Relaxed structures from a DFT study of the aqueous oxidation of the Si-As bond of Si(OH)3-AsH2 (a cluster model of arsenic-doped silicon) by peracetic acid; 3 further explicit waters, multistep oxidation

They can include metastable forms and fragments. Learned potentials proposed many of the starting structures.

An intermediate (1 As, 2 C, 15 H, 9 O and 1 Si atoms, singlet), relaxed in B3LYP-D4 in a continuum of water:
28
pbc="F F F"
O 1.972 -0.077 0.062
Si 1.076 0.993 1.019
O 2.417 1.247 2.075
O 0.963 2.587 0.525
As -0.33 0.125 2.782
O -0.446 0.524 -0.051
O -0.261 0.578 -1.502
C -0.738 1.702 -2.06
C -0.69 1.619 -3.556
O -1.151 2.65 -1.416
O 1.192 -2.541 -0.704
O -1.201 -1.935 -0.118
O -1.785 -2.928 2.201
H 2.904 -0.109 0.327
H 2.278 1.934 2.742
H 0.17 2.79 -0.005
H -0.066 1.307 3.706
H -1.68 0.659 2.323
H -1.009 -0.937 0.004
H -0.073 0.782 -3.903
H -0.311 2.571 -3.953
H -1.722 1.482 -3.918
H 1.347 -2.651 -1.655
H 1.541 -1.637 -0.476
H -1.437 -2.337 0.79
H -0.274 -2.303 -0.395
H -1.334 -2.31 2.809
H -1.352 -3.785 2.347
